Compound  Case  Functional  Remark  Result
substitutional S on the Si site at the Σ3 (111)[1$\bar{1}$0] symmetric tilt grain boundary in NiSi$_{2}$ (fluorite structure)  A = 0.88 nm² per solute  r²SCAN  not checked against measurements  lowest segregation energy, referenced to a substitutional site in bulk NiSi$_{2}$ (negative values favour segregation) -1.68 eV
Cl substituting for Ni at the metastable form of the coincidence interface of Si-terminated NiSi2(111) with O-terminated α-quartz SiO2(0001)  solute in place of Ni, 0.5 Å away from the interface plane, areal density one solute per 0.88 nm², 7:4 cell matching, rotation angle 19.1°, SiO$_{2}$ in-plane strains of 2.4% and 2.4%  r²SCAN  not checked against measurements; an idealized interface, with no sites tried inside the SiO2; the partner has distorted; the clean interface may be only metastable; a lower, rearranged form isn't counted; the solute relaxes over 1 Å off that site  segregation energy relative to a substitutional site in bulk NiSi$_{2}$ (negative = favorable segregation) -5.10 eV
Ni substituting for Si at the metastable form of the coincidence interface of Si-terminated NiSi2(111) with N-terminated TiN(111)  single antisite per 0.88 nm², domain-matched 7:12 in surface cells, rotated 10.9°, residual strain of -2.8% and -2.8% in the TiN  GGA-PBEsol  not checked against measurements; an idealized interface, with no sites tried inside the TiN; the clean interface may be only metastable  lowest segregation energy, referenced to a substitutional site in bulk NiSi$_{2}$ (negative values favour segregation) 0.51 eV
Ni substituting for Si at the coincidence interface of Si-terminated NiSi2(111) with Si-terminated 3C-SiC(111)  one antisite atom per 1.13 nm², matched at 9:13 surface cells, rotated by 13.9°, SiC strained by 2.9% and 2.9%  RPBE  not checked against measurements; an idealized interface, with no sites tried inside the SiC  lowest segregation energy, referenced to a substitutional site in bulk NiSi$_{2}$ (negative values favour segregation) 0.15 eV